DFT results

| Crystal | Space group | System | Theory | Remark | A_iso(¹⁷⁷Hf) [MHz] | ¹⁷⁷Hf anisotropic hyperfine parameter b (A∥ = a + 2b) [MHz] |
|---|---|---|---|---|---|---|
| HfZrO4 | Pc | N on O's site next to W on Hf's site, polar orthorhombic phase, Hf and Zr in alternate (001) planes, charge 0, spin 1/2, on the O site with 2 Hf and 1 Zr at a mean 2.11 Å, about C1 symmetry, nucleus: Hf with 7 O at 2.02 to 2.31 Å, 3.77 Å from the atom with the most spin | PBEsol on HSE06 geometries | hardly checked against measurements for such a metal; the isotropic part lacks core polarization | 3.36 | 0.75 |